DFT results

crystal  case  theory  remark  result
FSG (SiOF) with 7 at.% F (modeled as Si36F8O68)  reaction Si-F + HCl → Si-Cl + HF of one molecule with one Si-F bond, at one typical bond of length 1.58 Å, where the Si under attack is bound to F at 1.58 Å and three O at 1.60, 1.60 and 1.63 Å, and the departing F to 1 Si  r²SCAN+rVV10  the glass is a bond-switching model  zero-point vibrational energy correction for the pre-reactive complex with respect to the separated molecule and glass 0.05 eV; zero-point correction to E_TS, with the free gas and the empty glass as reference 0.00 eV; zero-point energy correction to the energy of reaction (from the gas-phase molecule and the empty glass, with the by-product released as free gas) 0.04 eV
amorphous Si40O40N18C10H14 cell representing SiOCN with 11 at.% H  reaction Si-O + H2 → Si-H + H-O of one molecule with one Si-O bond, a single 1.67 Å bond, picked for its low TS energy, between the attacked Si (bound to 3 O, 1 C) and the leaving O (bound to 2 Si, bond angle 158°)  r²SCAN+rVV10  the glass is a bond-switching model  zero-point vibrational energy correction for the pre-reactive complex with respect to the separated molecule and glass 0.08 eV; ZPE(products) − ZPE(free reactant molecule) − ZPE(empty glass) 0.28 eV
Hf2Si2O5N2 in the amorphous state  reaction Si-N + H2O → Si-OH + H-N of one molecule with one Si-N bond, at one 1.69 Å bond picked as typical, with the attacked Si bonded to 3 O and 1 N, and the leaving N to 2 Si and 1 Hf at angles of 121° and 139° to the bond  r²SCAN+rVV10  a learned potential made the glass; other bonds change too  zero-point vibrational energy correction for the pre-reactive complex with respect to the separated molecule and glass 0.13 eV
amorphous Ta2O5  reaction Ta-O + HF → Ta-F + H-O of one molecule with one Ta-O bond, at one 2.07 Å bond picked as typical, with the attacked Ta bonded to 6 O, and the leaving O to 3 Ta at angles of 106° and 106° to the bond  r²SCAN+rVV10  a learned potential made the glass  zero-point vibrational energy correction for the pre-reactive complex with respect to the separated molecule and glass 0.08 eV
amorphous SiBCN with 8% H (modelled as Si28B24N54C8H10)  reaction Si-N + H2 → Si-H + H-N of one molecule with one Si-N bond, at one 1.86 Å bond picked for a low transition state, with the attacked Si bonded to 3 N and 1 C, and the leaving N to 3 Si at angles of 107° and 119° to the bond  r²SCAN+rVV10  the glass is a bond-switching model; this glass's gap and easiest reactions may be those of defects  zero-point vibrational energy correction for the pre-reactive complex with respect to the separated molecule and glass 0.10 eV; zero-point correction to E_TS, with the free gas and the empty glass as reference 0.09 eV; ZPE(products) − ZPE(free reactant molecule) − ZPE(empty glass) 0.28 eV
amorphous carbon-doped silicon oxide (SiCOH) with a methyl/Si molar ratio of two thirds (represented by Si27C18O45H54)  reaction Si-O + HBr → Si-Br + H-O of one molecule with one Si-O bond, one site selected for low final-state energy, d(Si–O) = 1.64 Å, ∠Si–O–Si = 134°, attacked Si with 3 O and 1 C neighbors, leaving O with 2 Si  r²SCAN+rVV10  the glass is a bond-switching model  zero-point vibrational energy correction for the pre-reactive complex with respect to the separated molecule and glass 0.05 eV; ZPE(products) − ZPE(free reactant molecule) − ZPE(empty glass) 0.12 eV
hydrogenated amorphous silicon-carbon alloy (a-SiC:H) with 42 at.% H (model composition Si40C44H60)  reaction Si-C + H2 → Si-H + H-C of one molecule with one Si-C bond, one representative site: d(Si–C) = 1.88 Å, attacked Si neighbors 4 C, leaving C neighbors 2 H + 2 Si, ∠Si–C–X = 107°, 108°, 111° from this bond  r²SCAN+rVV10  the glass is a bond-switching model  zero-point vibrational energy correction for the pre-reactive complex with respect to the separated molecule and glass 0.04 eV; ZPE(products) − ZPE(free reactant molecule) − ZPE(empty glass) 0.29 eV
InGaZnO4 in the amorphous state  reaction Ga-O + H2 → Ga-H + H-O of one molecule with one Ga-O bond, at one 2.13 Å bond picked for a low transition state, with the attacked Ga bonded to 5 O, and the leaving O to 2 Zn, 1 In and 1 Ga at angles of 93°, 121° and 129° to the bond  r²SCAN+rVV10  a learned potential made the glass  zero-point vibrational energy correction for the pre-reactive complex with respect to the separated molecule and glass 0.16 eV
organosilicate glass (SiCOH) with one methyl group to each Si (modelled as Si22C22O33H66)  reaction Si-O + HBr → Si-Br + H-O of one molecule with one Si-O bond, at one 1.65 Å bond picked for a low product, with the attacked Si bonded to 3 O and 1 C, and the leaving O to 2 Si at an angle of 128° to the bond  r²SCAN+rVV10  the glass is a bond-switching model  zero-point vibrational energy correction for the pre-reactive complex with respect to the separated molecule and glass 0.05 eV; ZPE(products) − ZPE(free reactant molecule) − ZPE(empty glass) 0.13 eV
hydrogenated amorphous silicon carbon nitride (SiCN:H) with 39 at.% H (model composition Si36N22C28H54)  reaction Si-N + HCl → Si-Cl + H-N of one molecule with one Si-N bond, at one 1.77 Å bond picked for a low transition state, with the attacked Si bonded to 1 H, 1 N and 2 C, and the leaving N to 1 H and 2 Si at angles of 114° and 121° to the bond  r²SCAN+rVV10  the glass is a bond-switching model  zero-point vibrational energy correction for the pre-reactive complex with respect to the separated molecule and glass 0.04 eV; ZPE(products) − ZPE(free reactant molecule) − ZPE(empty glass) 0.16 eV
Si42C10O64 model of amorphous silicon oxycarbide containing 9 at.% carbon and no hydrogen  reaction Si-C + H2O → Si-OH + H-C of one molecule with one Si-C bond, at one bond of length 2.05 Å chosen for a low saddle-point energy, nearest neighbours 2 O and 2 C for the attacked Si and 4 Si for the leaving C (at 100°, 101° and 113° relative to the bond)  r²SCAN+rVV10  the glass is a bond-switching model  zero-point vibrational energy correction for the pre-reactive complex with respect to the separated molecule and glass 0.07 eV; zero-point correction to E_TS, with the free gas and the empty glass as reference 0.10 eV; ZPE(products) − ZPE(free reactant molecule) − ZPE(empty glass) 0.15 eV
silicon-rich hydrogenated amorphous silicon nitride (SiN:H) with 13% H (modelled as Si52N56H16)  reaction Si-Si + H2O → Si-OH + H-Si of one molecule with one Si-Si bond, at one 2.5 Å bond picked as typical, with the attacked Si bonded to 3 N and 1 Si, and the leaving Si to 3 N and 1 Si at angles of 81°, 109° and 133° to the bond  r²SCAN+rVV10  the glass is a bond-switching model  zero-point vibrational energy correction for the pre-reactive complex with respect to the separated molecule and glass 0.08 eV